Computed values

Task: estimate the vdW-DF3-opt2 result for the (0 1 0) facet of Zr5In [Cmmm, No. 65] (slab thickness = 20.4 Å) (remark: doubtful: it includes the strain energy of another functional's geometry).
Answer: surface formation energy 1.88 J m-2